{"formula": "reduced-density amorphous InGaZnO₄ (ρ = 5.24 g cm⁻³)", "case": "O atom (bonded to 1 In and 2 Zn; 3.09 Å from the defect) at an O vacancy holding one H (charge -1; as H on metal; the missing O was bonded to 2 Ga and 1 Zn; nearest metals Ga at 1.8 Å, Zn at 2.0 Å, Ga at 2.8 Å, Zn at 3.1 Å and Zn at 3.6 Å)", "xc": "r²SCAN", "remark": "such values missed their lab check; a learned potential made the glass; it may ionize in a larger cell; metals trap two of the electrons, and in HSE06 such forms are almost never as stable as charge +1", "¹⁷O quadrupole coupling C_Q (eQV_zz/h) [MHz]": 3.95, "EFG tensor asymmetry": 0.86}